Simulation summary

Within PBEsol, DyTi2In4 in I4/mmm is found to have a DOS within ~0.4 eV of E_F of 1.542 states/eV per atom, a near-E_F spin polarization of -40.62 % and a maximum spin magnetic moment on a single atom of 4.659 μB.
Within r2SCAN, Cd2Zn3S2Te3 in Cm is found to have a V/N of 27.3 Å³ per atom.
The (101) surface of Ti5AuIn4 in P4/mmm (11.7 Å film) was studied in OFR2 (remark: doubtful: it includes the strain energy of another functional's geometry), where its surface formation energy equals 1.66 J/m2.
Within SCAN+rVV10, CdSiN2 in #33 (remark: doubtful: it includes the strain energy of another functional's geometry) is found to have a ΔE_f of -0.80 eV/atom.
Within r2SCAN, InAsS2Se2 in #5 is found to have a hole effective mass m_h* harmonically averaged over directions of 0.839 m₀.
A neutral oxygen vacancy (site 2 of 2) in MnZnTi2O6 in #146 (40 atoms per supercell) was studied in r2SCAN, where its calculated largest spacing between adjacent energy levels near the Fermi level equals 1.094 eV and its calculated HOMO-LUMO gap equals 1.094 eV.
Within PET-OMat-S (machine-learned potential), InGa2AsSb2 in #8 is found to have a B_0 of 44 GPa.
MoWCo4Ni2 in Cmmm was studied in r2SCAN, where its transverse wave speed c_T in a polycrystalline solid equals 3.356 km/s and its elastic Debye temperature θ_D equals 496.2 K.
Within LDA, TaNiGa in #107 is found to have a calculated band gap of 0.00 eV.
Within BEEF-vdW, a 2D slab of TiMoS4 in #8 (2-layer-thick film) is found to have an ionization potential of 6.53 eV.
Within LDA, the (100) facet of CeCu2Si2 in #139 (6.0 Å thick) (remark: doubtful: it includes the strain energy of another functional's geometry) is found to have a surface formation energy of 1.93 J/m2.
The (100) facet of ZrAg2 in #139 (3.5 Å thick) was studied in r2SCAN, where its DOS within ~0.2 eV of E_F equals 0.621 states/eV per atom.